First-principles data

## rhombohedral K2Ni3PdF12 (space group R-3m)
r2SCAN+U results
effective hole mass parallel to the ab plane: 1.9 m_e

## C14H10Cl2N2 (space group P21/c)
r2SCAN+rVV10 results
a-axis hole effective mass: 1.5 m_e
hole effective mass along [010]: 25 m_e
hole effective mass perpendicular to the ab plane: 43 m_e